Simulation summary

Within r²SCAN+U, LiNiAsO₄ in Imma (element: Li) is found to have an energy above hull after full Li removal of 182 meV per atom.
CsBa₂InPa₂O₉ in P3̄m1 was studied in r2SCAN meta-GGA, where its heat of formation equals -3.19 eV atom⁻¹.
Within r²SCAN+U, VTcCl6 in P-31m is found to have a total magnetic moment per atom of 0.75 μB per atom.
Ba₂TaMoO₆ in Fm3̄m was studied in r²SCANh, where its magnetisation μ_0M equals 0.00 T.
Within r2SCAN meta-GGA, RbPt₂Ge₂ in I4/mmm is found to have an atomic volume of 24.0 Å³ per atom.
LiSrNb₂O₆F in I4̄m2 was studied in r2SCAN meta-GGA, where its total magnetic moment per atom equals 0.00 μB per atom.
Within r2SCAN meta-GGA, anhydrous calcium sulfate (CaSO₄) in P2₁3 is found to have a heat of formation of -2.27 eV atom⁻¹. As measured, CaSO4 (anhydrite, Cmcm) has a formation enthalpy of -342.4 kcal/mol (298 K).
Within r2SCAN meta-GGA, Sc₂MgCu₂ in C2/m (spin polarization neglected) is found to have a heat of formation of -0.20 eV atom⁻¹.